Calculated properties

Task: estimate the GGA-PBEsol result for Ga3AlAs2Sb2 (Amm2, No. 38).
Answer: B0 59 GPa

Task: estimate the GGA-PBEsol result for Ge on the B site in magnesium boron nitride (Mg3BN3) (P6_3/mmc, No. 194) (sublattice concentration 1/8).
Answer: net spin magnetic moment per cell 0.970 μ_B and maximum atom-resolved spin moment 0.168 μ_B

Q: What does r2SCAN meta-GGA give for neutral antisite Si on the Mg sublattice in MgRh2Si (Fm-3m, No. 225) (supercell of 32 atoms)?
A: The average DOS within approximately ±0.4 eV of the Fermi level is 0.481 states/eV per atom.

Task: estimate the HSE06 hybrid DFT result for neutral antisite Ni on the Cu sublattice in Ru2Ni3CuAl6 (P4mm, No. 99) (supercell of 48 atoms).
Answer: average DOS within approximately ±0.4 eV of the Fermi level 0.285 states/eV per atom